DFT results

## La3Pd7Ga2 (space group I4/mmm)
DFT (r2SCAN) results
NN Pd–Ga separation: 2.48 angstrom
NN La–Pd separation: 2.94 angstrom

## BaGeMoO5 (space group C2/c)
r2SCAN+U results
NN Ge–O separation: 1.76 angstrom
NN Mo–O separation: 1.92 angstrom
NN Ba–O separation: 2.65 angstrom

## Ba2ScGaTe5 (space group Cmc21)
r2SCAN+rVV10 results
NN Ga–Te separation: 2.57 angstrom
NN Sc–Te separation: 2.84 angstrom
NN Ba–Te separation: 3.43 angstrom

## Ca2Pd4SnSb3 (space group P-4m2)
DFT (r2SCAN) results
NN Pd–Sb separation: 2.59 angstrom
NN Pd–Sn separation: 2.70 angstrom
NN Ca–Sb separation: 3.38 angstrom

## Ca2MgReN4 (space group Pmn21)
DFT (r2SCAN) results
NN Re–N separation: 1.83 angstrom
NN Mg–N separation: 2.07 angstrom
NN Ca–N separation: 2.27 angstrom

## Zr2ZnP (space group P21/m)
DFT (r2SCAN) results
NN Zn–P separation: 2.46 angstrom
NN Zr–P separation: 2.68 angstrom

## HfNiSi (space group Pnma)
DFT (r2SCAN) results
NN Ni–Si separation: 2.34 angstrom
NN Hf–Si separation: 2.69 angstrom

## IrPtGa2 (space group P4/mmm)
DFT (r2SCAN) results
NN Ir–Ga separation: 2.62 angstrom
NN Pt–Ga separation: 2.73 angstrom

## LaCuAlSi2 (space group I-4m2)
DFT (r2SCAN) results
Si–Si nearest-neighbor distance: 2.48 angstrom
NN Al–Si separation: 2.51 angstrom
NN Cu–Si separation: 2.51 angstrom
NN La–Si separation: 3.17 angstrom

## TiMnRh2 (space group Fm-3m)
DFT (r2SCAN) results
NN Mn–Rh separation: 2.65 angstrom
NN Ti–Rh separation: 2.65 angstrom

## C9H4N2O4Pb (space group P21/c)
r2SCAN+rVV10 results
NN N–H separation: 1.04 angstrom
NN C–H separation: 1.08 angstrom
NN C–O separation: 1.25 angstrom
NN C–N separation: 1.32 angstrom
C–C nearest-neighbor distance: 1.39 angstrom
NN Pb–N separation: 2.44 angstrom

## BiSc3Te2 (space group Immm)
r2SCAN+rVV10 results
NN Bi–Sc separation: 2.95 angstrom
NN Sc–Te separation: 2.95 angstrom

## TlAcUO6 (space group P-31c)
DFT (r2SCAN) results
NN U–O separation: 2.10 angstrom
NN Tl–O separation: 2.27 angstrom
NN Ac–O separation: 2.54 angstrom

## K3ReH6 (space group Fm-3m)
DFT (r2SCAN) results
NN Re–H separation: 1.77 angstrom
NN K–H separation: 2.50 angstrom

## ZrTiPd (space group Amm2)
DFT (r2SCAN) results
Ti–Ti nearest-neighbor distance: 2.55 angstrom
NN Ti–Pd separation: 2.56 angstrom
Pd–Pd nearest-neighbor distance: 2.66 angstrom
NN Zr–Pd separation: 2.96 angstrom

## InHfSbO6 (space group P-31c)
DFT (r2SCAN) results
NN Sb–O separation: 1.99 angstrom
NN Hf–O separation: 2.08 angstrom
NN In–O separation: 2.21 angstrom

## CaMgTi2O6 (space group C2/c)
DFT (r2SCAN) results
NN Ti–O separation: 1.75 angstrom
NN Mg–O separation: 2.10 angstrom
NN Ca–O separation: 2.33 angstrom

## NiAuF6 (space group C2/c)
r2SCAN+U results
NN Ni–F separation: 1.92 angstrom
NN Au–F separation: 1.95 angstrom

## Sr5Ta5O17 (space group Pnnm)
DFT (r2SCAN) results
NN Ta–O separation: 1.85 angstrom
NN Sr–O separation: 2.48 angstrom

## Y2Ni3Ga4Al (space group P-4m2)
DFT (r2SCAN) results
NN Ni–Ga separation: 2.33 angstrom
NN Ga–Al separation: 2.51 angstrom
NN Y–Ga separation: 3.07 angstrom

## Sc4As2PSe (space group P2/m)
DFT (r2SCAN) results
NN Sc–As separation: 2.68 angstrom
NN Sc–P separation: 2.68 angstrom
NN Sc–Se separation: 2.75 angstrom

## La5Pb3 (space group P63/mcm)
DFT (r2SCAN) results
NN La–Pb separation: 3.29 angstrom
La–La nearest-neighbor distance: 3.48 angstrom

## ScCrBr6 (space group P-31c)
r2SCAN+U+rVV10 results
NN Cr–Br separation: 2.52 angstrom
NN Sc–Br separation: 2.64 angstrom

## MgPd2Si (space group Pnma)
DFT (r2SCAN) results
NN Pd–Si separation: 2.43 angstrom
NN Mg–Si separation: 2.72 angstrom